Calculated properties

InCoS2 (R-3m), on the lattice of AuCoS2 by r2SCAN -> DOS within ~0.2 eV of EF 0.248 states/eV per atom, Fermi velocity averaged over the Fermi surface 4.639 10⁵ m/s
V3Al (Pm-3n), (001)-plane biaxial strain: +1.5%, cell clamped out of plane by LDA (VWN) -> DOS within ~0.2 eV of EF 1.948 states/eV per atom